Calculated properties

Task: estimate the LAK on r2SCAN geometries result for an O atom (bonded to 3 In; 3.05 Å from the defect) at interstitial H (charge -1; as a hydroxyl; nearest metals Ga at 2.6 Å, In at 2.7 Å, In at 2.8 Å, In at 3.0 Å and In at 3.4 Å) in In-Ga-Zn oxide (amorphous, 3:2:1 metal atomic ratio) (remark: such values missed their lab check; a learned potential made the glass; it may ionize in a larger cell; metals trap two of the electrons, and in HSE06 such forms are almost never as stable as charge +1).
Answer: ¹⁷O NMR quadrupolar coupling parameter C_Q 5.11 MHz

Task: estimate the PBEsol on HSE06 geometries result for the P-Y pair (P_Ge–Y_Ge) in α-quartz germanium dioxide (space group P3121) (charge +1, spin 1/2, about C1 symmetry, nucleus: P with 4 O at 1.49 to 1.56 Å, part of the defect, 3.65 Å from the atom with the most spin) (remark: a lower, rearranged state exists; the isotropic part lacks core polarization; in a test radical the isotropic part was over 25% off the all-electron value).
Answer: isotropic ³¹P hyperfine coupling constant -0.76 MHz and axial hyperfine parameter b of phosphorus-31 (with A∥ = a + 2b) 0.51 MHz

Task: estimate the harmonic transition-state theory on r2SCAN+rVV10//rev-vdW-DF2 result for the reaction Cu(P(CH3)3)(Cp)* → Cu(cyclo[CCHCHCHCH])(P(CH3)3)* + H* on Al/Cu-terminated θ-CuAl2(101) (remark: the same calculation in rev-vdW-DF2 missed its lab check on barriers).
Answer: log₁₀(k_−1/s⁻¹), reverse step, per site with θ = 1 for each reacting adsorbate, T = 300 °C 1.1 and log10 of the reactive uptake coefficient per gas-surface collision at T = 300 °C 0.0

Q: What does TASK on r2SCAN geometries give for bulk InSb (F-43m) in which 1.56% of the antimony sites are occupied by oxygen (impurity density 2.3×10²⁰ cm⁻³) (periodically repeated neutral impurity, at the pure host's r2SCAN+rVV10 lattice constants, SOC not included) (remark: not checked against measurements; one dopant per cell can't show mixed charge states)?
A: The number of free charge carriers in the host bands per impurity atom is 0.00.

Q: What does RPBE on r2SCAN geometries give for Sb at an Ta site in a-Cu50Ta50 (site average) (remark: not checked against measurements; a learned potential made the glass; only 2 sites gave a value; sites were chosen for an easy hop of the host's atom)?
A: The binding energy to a neighboring Ta vacancy (positive = attractive) is 0.32 eV and the migration barrier into a neighboring Ta vacancy is 0.33 eV.

Q: What does ωB97M-V//r2SCAN+rVV10 give for acetylacetone (enol) adsorbed on GaN(0001), with three Cl for every four top Ga atoms (coverage 0.95 per nm², intact) (remark: not checked against measurements; the slab has an unscreened polarization field)?
A: The adsorption energy (negative if bound) is -0.55 eV.

Task: estimate the binary-encounter-Bethe (BEB) theory on G0W0 levels//ωB97X-D3(BJ) result for gaseous Ti(OMe)3 (name: trimethoxotitanium) (remark: not checked against measurements).
Answer: ionization rate constant Kiz for Maxwellian electrons at Te = 2 eV 5.8e-16 m³/s, ionization rate constant Kiz for Maxwellian electrons at Te = 3 eV 4.1e-15 m³/s, ionization rate constant Kiz for Maxwellian electrons at Te = 5 eV 2.5e-14 m³/s and ionization rate constant Kiz for Maxwellian electrons at Te = 10 eV 1.3e-13 m³/s

Task: estimate the optB88-vdW//rev-vdW-DF2 result for CH3CH2O on Ru(0001) with 1.3 cod nm⁻² preadsorbed (1.59 nm² cell, cod: 1,5-cyclooctadiene) (remark: the same calculation in rev-vdW-DF2 missed its lab check on clean surfaces).
Answer: formation energy taking CH4(g), H2O(g) and H2(g) as reference states 0.76 eV